Computed values

HISS predicts that a (11-20)-oriented BiAgSr surface (space group P63mc, #186) (9.8-Å-thick slab) has a theoretical band gap of 0.55 eV. HISS predicts that RuNiLa2O6 (space group P21/c, #14) has a theoretical band gap of 2.87 eV. HSE gives the (001) surface of ZrNi4P2 (space group P42/mnm) (8.9 Å film) a theoretical band gap of 0.00 eV. r2SCAN+rVV10 predicts that the (11-20) surface of LaNiSb (space group P63/mmc) (10.9 Å film) has a theoretical band gap of 0.00 eV.